Computed values

| crystal | space group | system | theory | remark | result |
|---|---|---|---|---|---|
| tin monosulfide | P2₁/m | (001)-plane biaxial strain: -1% | r²SCAN+rVV10 | - | elastic strain energy 1.379 meV atom⁻¹; average in-plane normal stress (+ tensile, − compressive) -0.882 GPa |
| laitakarite (Bi₄Se₃) | - | uniaxially strained by +2.4% along [0001] | vdW-DF3-opt2 | - | elastic strain energy 1.293 meV atom⁻¹; σ_uniaxial (tensile > 0) 0.668 GPa |
| WSr₂O₄ | I4/mmm | +3% biaxial strain in (100), no Poisson relaxation | MACE-MPA-0 (machine-learned potential) | - | elastic strain energy 19.91 meV atom⁻¹; average in-plane normal stress (+ tensile, − compressive) 6.587 GPa |
| Ge₃SeTe₂ | Pmmn | (100)-plane biaxial strain: +2% | r2SCAN | - | elastic strain energy 2.816 meV atom⁻¹; average in-plane normal stress (+ tensile, − compressive) 0.929 GPa |
| Sc₅RbTe₄Se₄ | Cm | (001)-plane biaxial strain: +3.6% | r2SCAN | - | elastic strain energy 16.59 meV atom⁻¹; average in-plane normal stress (+ tensile, − compressive) 2.488 GPa |
| Al₃Ni₂Ru | P-3m1 | +1.5% biaxial strain in (11-20), no Poisson relaxation | MACE-MPA-0 (machine-learned potential) | - | elastic strain energy 6.990 meV atom⁻¹; average in-plane normal stress (+ tensile, − compressive) 5.653 GPa |
| FeB-type titanium monosilicide | - | +4.5% shear deformation between [001] and [010] | PET-OMat-S (machine-learned potential) | - | elastic strain energy 7.740 meV atom⁻¹; τ 3.747 GPa |
| chalcopyrite zinc germanium arsenide | - | uniaxially strained by +2.4% along [100] | PBEsol | - | elastic strain energy 2.896 meV atom⁻¹; σ_uniaxial (tensile > 0) 1.780 GPa |
| Mg₆GeO₈ | Fm-3m | (001)-plane biaxial strain: +1.6% | rigid-ion Morse (force field) | - | elastic strain energy 3.949 meV atom⁻¹; average in-plane normal stress (+ tensile, − compressive) 3.754 GPa |
| ordered GeSe₀.₂₅Te₀.₇₅ | Pm | uniaxially strained by +1.6% along [100] | rev-vdW-DF2 | - | elastic strain energy 9.653 meV atom⁻¹; σ_uniaxial (tensile > 0) 1.256 GPa |
| ordered Hf₀.₂₅Ti₀.₇₅O₂ | Cm | (100)-plane biaxial strain: +1% | PET-OMat-S+D3(BJ) (machine-learned potential) | - | elastic strain energy 2.022 meV atom⁻¹; average in-plane normal stress (+ tensile, − compressive) 2.635 GPa |
| zinc metasilicate | Ibam | uniaxially strained by -1% along [001] | PET-OMat-S (machine-learned potential) | - | elastic strain energy 0.765 meV atom⁻¹; σ_uniaxial (tensile > 0) -1.675 GPa |
| PbHg3SSe3 | P3m1 | -4.5% biaxial strain in the (0001) plane | vdW-DF | - | elastic strain energy 25.38 meV atom⁻¹; average in-plane normal stress (+ tensile, − compressive) -2.686 GPa |
| Co₃MoSi₄ | R3 | (0001)-plane biaxial strain: -1% | GFN1-xTB (tight binding) | - | elastic strain energy 1.486 meV atom⁻¹; average in-plane normal stress (+ tensile, − compressive) -1.779 GPa |
| SnCu₃ | P6₃/mmc | (11-20)-plane biaxial strain: -1.2% | PET-MAD-S 1.6 (machine-learned potential) | - | elastic strain energy 1.792 meV atom⁻¹; average in-plane normal stress (+ tensile, − compressive) -1.748 GPa |
| indium nitride | F-43m | +6.75% shear deformation between [110] and [001] | MS-PBEl | - | elastic strain energy 17.16 meV atom⁻¹; τ 5.275 GPa |
| Al₃Mn | P4₂/mnm | (001)-plane biaxial strain: +1.6% | PET-OMat-S (machine-learned potential) | - | elastic strain energy 3.236 meV atom⁻¹; average in-plane normal stress (+ tensile, − compressive) 1.970 GPa |
| ordered Sn₀.₆Ge₀.₄ | Imm2 | uniaxially strained by -1.5% along [001] | GFN1-xTB (tight binding) | - | elastic strain energy 0.821 meV atom⁻¹; σ_uniaxial (tensile > 0) -0.564 GPa |
| ordered Hg₀.₃₇₅Zn₀.₆₂₅S₀.₆₂₅Se₀.₃₇₅ | P3m1 | (0001)-plane biaxial strain: -1% | MACE-MPA-0 (machine-learned potential) | - | elastic strain energy 1.407 meV atom⁻¹; average in-plane normal stress (+ tensile, − compressive) -0.956 GPa |
| Al₅Ag₃ | Cm | (001)-plane biaxial strain: -2% | EAM (force field) | - | elastic strain energy 6.380 meV atom⁻¹; average in-plane normal stress (+ tensile, − compressive) -3.166 GPa |
| Ir2Rh4Al3Ga3 | Pmmm | +1.6% uniaxial strain along [100] | CHGNet 0.3.0 (machine-learned potential) | - | elastic strain energy 0.564 meV atom⁻¹; σ_uniaxial (tensile > 0) 0.725 GPa |
| In₄Ag₅Ni | C2/m | (001)-plane biaxial strain: +2.4% | HSEsol | doubtful | elastic strain energy 7.020 meV atom⁻¹ |
| Co₇Cr | P4/mmm | (001)-plane biaxial strain: +3% | r2SCAN | doubtful | elastic strain energy 7.631 meV atom⁻¹; average in-plane normal stress (+ tensile, − compressive) 3.475 GPa |
| HfNb₃O₈ | Pmmm | uniaxially strained by +1% along [100] | PET-OMAD-S (machine-learned potential) | - | elastic strain energy 0.795 meV atom⁻¹; σ_uniaxial (tensile > 0) 2.127 GPa |